Computed values

At the HLE16 level, rhombohedral CaZn<sub>3</sub>O<sub>4</sub> (No. 166) shows a mean electron mass of 0.34 m_e. According to DFT (PBEsol), trigonal Sn<sub>2</sub>PbSi (No. 156) has a volume of 32.1 Å³/atom.